| Formula | Symmetry | Theory | Volume [A^3/atom] |
|---|---|---|---|
| Ti2WZn | Fm-3m | r²SCAN+SOC | 15.5 |
| V2PdN | P63/mmc | PET-MAD-S 1.6 (machine-learned potential) | 11.5 |